## In2Mg6Rh [P31m, #157], aluminum substitutional on indium, site fraction 1/12
DFT (PBEsol) results
remark: doubtful
near-Fermi-level density of states (DOS, window half-width ≈ 0.4 eV): 0.377 states/eV per atom

## Nb12Sb3Ta [Pmmm, #47], neutral missing niobium atom (site 1 of 5), 32-atom supercell, referenced to the pure elements
DFT (PBEsol) results
E_f: 3.52 eV

## NbTi5Si6 [Immm], Al substituting for Si (site 1 of 3), 1 in 12
r2SCAN meta-GGA results
substitution energy: 0.06 eV

## Zr3TaSi2 [Fmm2]
r2SCAN meta-GGA results
a-axis lattice constant: 5.237 angstrom
lattice constant b: 9.053 angstrom
cell parameter along the c axis: 9.293 angstrom
density: 7.701 g/cm³
mean nearest-neighbor separation: 2.714 angstrom
smallest interatomic separation: 2.618 angstrom